Computed values

Calculations on Ga2Sc2BN5 in Imm2 with MACE-MPA-0 (machine-learned potential) (remark: without LO-TO splitting) yield an ω_max(Γ) of 843 cm-1.
With DFT-PBEsol, we obtain for VMo4 in R-3m a C33 of 395.4 GPa, a C44 of 138.5 GPa, a ν_VRH of 0.308, an isotropic aggregate VP of 6.589 km/s, a polycrystalline shear wave velocity of 3.473 km/s and a Debye temperature from elastic constants of 470.6 K.
With DFT-PBEsol, we obtain for BaNa2La in P4/mmm (using the BaCa2La cell parameters) a near-Fermi-level density of states (DOS, window half-width ≈ 0.2 eV) of 1.862 states/eV per atom, a Fermi-surface average of vF of 2.208 10⁵ m/s, a directionally averaged bare plasma frequency of 2.953 eV, a ħω_p,ab of 3.255 eV, a Drude plasma energy ħω_p along the c axis of 2.228 eV and a ρ × λ (directional average) of 15.88 10⁻¹⁶ Ω m².
With DFT (r2SCAN), we obtain for LiNbRhGa in F-43m a density ρ of 7.966 g/cm³, an average nearest-neighbor distance of 2.642 angstrom, a unit-cell parameter a of 6.102 angstrom and an average nearest-neighbor distance at the 8-coordinate Ga site of 2.642 angstrom.
Calculations on InGa2BSb4 in Pm (under biaxial strain of +3% in the (001) plane, other dimensions fixed) with DFT (r2SCAN) yield a frequency of the lowest Γ-point optical mode (negative values denote imaginary frequencies) of 41.77 cm-1.
With MACE-MPA-0+D3(BJ) (machine-learned potential), we obtain for InGa3P3As in Amm2 (under uniaxial strain of -1% in the [001] direction) a ΔE vs. the undeformed cell of 0.506 meV/atom and a σ (uniaxial, tension positive) of -0.720 GPa.
With DFT-PBEsol, we obtain for BaSrMgTeO6 in Cm (remark: doubtful) a hole effective mass (harmonic mean over directions) of 1.232 m_e.
Calculations on MgZn4Te5 in I-4 with PET-OMAD-S (machine-learned potential) yield a frequency of the lowest Γ-point optical mode (negative values denote imaginary frequencies) of 57.58 cm-1.
Calculations on ScZr5 in P-62m with hybrid DFT (HSE06) yield a volume of 23.6 Å³ per atom.
Calculations on Ba2Au2Sn in C2/m with DFT-PBEsol yield a near-Fermi-level density of states (DOS, window half-width ≈ 0.4 eV) of 0.442 states/eV per atom.
With PET-OMAD-S (machine-learned potential), we obtain for CdHg2ZnS4 in I-42m a frequency of the lowest Γ-point optical mode (negative values denote imaginary frequencies) of 32.80 cm-1.
With SG4, we obtain for MgPt6Cu in Fm-3m a frequency of the lowest Γ-point optical mode (negative values denote imaginary frequencies) of 78.18 cm-1.